DFT results

* Cs$_{3}$Nb$_{2}$BiO$_{9}$ (No. 164): r²SCAN computed smallest direct gap 0.666 eV
* YAgSe$_{2}$ (No. 156): HSE computed smallest direct gap 2.644 eV